compound; symmetry; case; functional; remark; result
orthorhombic Sc3CAs; Cmcm; V_As[0], supercell size: 30 atoms; DFT (r2SCAN); -; "mean outward shift of the defect site's first shell of neighbours 0.023 Å; largest shift of a host atom 0.114 Å"
BaGaSbF; P4/nmm; neutral F vacancy, 32-atom cell; DFT (r2SCAN); -; density of states within about 0.4 eV of the Fermi level 0.241 states/eV per atom
Ca3Pd; -; (010) surface slab, ca. 10 Å thick; DFT (r2SCAN); -; density of states within about 0.2 eV of the Fermi level 0.638 states/eV per atom
triclinic Zn4SiGe3O12; P-1; -; DFT-PBEsol; -; "hole mass (harmonic mean over directions) 2.794 m_e; shear modulus (Hill average) 114.5 GPa; Young's modulus (Hill average) 294.2 GPa; highest zone-centre vibration of the computed cell 745.6 cm⁻¹; energy of mixing from ZnGeO3 and ZnSiO3 in the Pnma structure 5.066 meV/atom; Poisson's ratio (Hill average) 0.284"
tetragonal ZrRu2Si2; I4/mmm; -; DFT (r2SCAN); -; "elastic constant C33 324.1 GPa; elastic constant C44 78.48 GPa; Poisson's ratio (Hill average) 0.305; longitudinal speed of sound in a polycrystal 6.572 km/s; transverse speed of sound in a polycrystal 3.484 km/s; elastic Debye temperature 464.7 K"
orthorhombic SrRh5P2; Immm; -; PET-OMat-S (machine-learned potential); -; formation energy -0.70 eV per atom
SrAg2In5; Immm; (010) surface, 12.2 Å film; DFT-PBEsol; -; density of states within about 0.2 eV of the Fermi level 0.399 states/eV per atom
L12 TiPt3; Pm-3m; Sc_Ti, 1 out of 8; r²SCAN-L; doubtful: it includes the strain energy of another functional's geometry; substitution energy -1.25 eV
rhombohedral GaAl4AsSb4; R3m; (11-20) surface, 8.6 Å thick; DFT (r2SCAN); -; calculated band gap 1.08 eV
tetragonal Zr5Ru4Ni; P4/mmm; -; r²SCAN+rVV10; -; density of states within about 0.2 eV of the Fermi level 0.581 states/eV per atom
HfSbSe4; C2/m; neutral Sb-on-Hf antisite, 36-atom cell; rev-vdW-DF2; -; density of states within about 0.4 eV of the Fermi level 0.358 states/eV per atom
hexagonal NaLiTe; P-62m; Bi_Te (next to 6 Li and 3 Na), x_Bi = 5.56%; DFT-PBEsol; -; "net spin moment of the cell 1 μB; largest spin moment on one atom 0.285 μB"
BaPdCl4; Pbcn; (010) surface, 18.6 Å film; r²SCAN+D3(BJ); -; ionization potential 5.78 eV
EuAu2Ge2; I4/mmm; (100) surface, 4.4 Å film; HISS; -; "density of states within about 0.2 eV of the Fermi level 0.380 states/eV per atom; spin polarisation near the Fermi level 6.91 %; largest spin moment on one atom 7.033 μB"
SrPt2In3; Cmcm; (110) surface, 13.5 Å film; hybrid DFT (HSE06); -; work function 2.65 eV
Sn3Si7; Imm2; neutral Sn vacancy (site 2 of 3), 30-atom cell, Sn-rich; DFT (r2SCAN); -; formation energy 1.15 eV
orthorhombic LaIr2Al3; Cmcm; (110) surface, 18.5 Å thick; r²SCAN+D3(BJ)-ATM; -; density of states within about 0.2 eV of the Fermi level 0.477 states/eV per atom
tetragonal Fe4Co3; I4/mmm; V_Fe[0] (next to 4 Co and 4 Fe), supercell size: 35 atoms; DFT (r2SCAN); -; "density of states within about 0.4 eV of the Fermi level 0.349 states/eV per atom; spin polarisation near the Fermi level -27.09 %; net spin moment of the cell 81.22 μB; largest spin moment on one atom 3.075 μB"
orthorhombic V3C; Pnma; -; vdW-DF; -; density of states within about 0.4 eV of the Fermi level 0.821 states/eV per atom
monoclinic Bi3SbTe6; P2_1/m; -; hybrid DFT (HSE06); -; mean electron effective mass 0.16 electron masses
plattnerite (plumbic oxide); -; (001) surface, 5.1 Å thick; SCAN; -; ionization potential 6.65 eV
CuSn4; Ccce; -; LDA (VWN); -; density of states within about 0.4 eV of the Fermi level 0.446 states/eV per atom
Ba3In2Bi4; -; (010) film, about 7 Å thick (on the ordered crystal's own axes), with Al for the outermost In; DFT-PBEsol; -; "mean distance to the nearest neighbour 3.027 Å; height between the outermost atoms 5.071 Å; distance from a replaced site to the nearest atom of the rest of the film 2.762 Å"
hexagonal NbMoS2Se2; P-6m2; W_Mo, 1 out of 4; r²SCAN+D3(BJ); -; "lattice constant a 3.320 Å; lattice constant c 12.51 Å; mean distance from the doped site to its 6 nearest neighbours 2.528 Å; change in volume per atom 0.143 %"